Computed values

We ran rVV10 on a two-dimensional structure of ScSb₃Se₄Te₂ (No. 6) (1L) and found that its cleavage energy is 0.4 J/m2.